DFT results

Within DFT-r2SCAN, the Ba-Ag-Ga compound Ba3Ag3Ga (space group No. 12) is found to have a ⟨V_Bader⟩(Ba) of 32.8 Å^3, a ⟨V_Bader⟩(Ag) of 35.7 Å^3 and a ⟨V_Bader⟩(Ga) of 25.6 Å^3.
Within r2SCAN+rVV10, LiSnAsF6 (space group No. 143) is found to have a ⟨V_Bader⟩(Li) of 3.1 Å^3, a ⟨V_Bader⟩(Sn) of 22.7 Å^3, a ⟨V_Bader⟩(As) of 14.7 Å^3 and a ⟨V_Bader⟩(F) of 15.3 Å^3.
SrSn(PO4)2 (space group No. 15) was studied in DFT-r2SCAN, where its ⟨V_Bader⟩(Sr) equals 17.7 Å^3, its ⟨V_Bader⟩(Sn) equals 9.4 Å^3, its ⟨V_Bader⟩(P) equals 2.8 Å^3 and its ⟨V_Bader⟩(O) equals 15.8 Å^3.
K2Tl2P2S6 (space group No. 12) was studied in r2SCAN+rVV10, where its ⟨V_Bader⟩(K) equals 21.3 Å^3, its ⟨V_Bader⟩(Tl) equals 32.6 Å^3, its ⟨V_Bader⟩(P) equals 11.0 Å^3 and its ⟨V_Bader⟩(S) equals 32.0 Å^3.
Within r2SCAN+rVV10, the rubidium thorium plutonium selenide Rb2ThPuSe4 (space group No. 10) is found to have a ⟨V_Bader⟩(Rb) of 28.6 Å^3, a ⟨V_Bader⟩(Th) of 23.0 Å^3, a ⟨V_Bader⟩(Pu) of 23.3 Å^3 and a ⟨V_Bader⟩(Se) of 38.2 Å^3.
ScCuSn2 (space group Cmcm) was studied in DFT-r2SCAN, where its ⟨V_Bader⟩(Sc) equals 14.1 Å^3, its ⟨V_Bader⟩(Cu) equals 17.4 Å^3 and its ⟨V_Bader⟩(Sn) equals 27.2 Å^3.
MgMn2Si4O12 (space group No. 5) was studied in r2SCAN+U, where its ⟨V_Bader⟩(Mg) equals 5.1 Å^3, its ⟨V_Bader⟩(Mn) equals 7.8 Å^3, its ⟨V_Bader⟩(Si) equals 2.8 Å^3 and its ⟨V_Bader⟩(O) equals 14.5 Å^3.
Within DFT-r2SCAN, the La-Mg-Ga compound La5Mg4Ga4 (space group No. 87) is found to have a ⟨V_Bader⟩(La) of 28.4 Å^3, a ⟨V_Bader⟩(Mg) of 10.7 Å^3 and a ⟨V_Bader⟩(Ga) of 40.5 Å^3.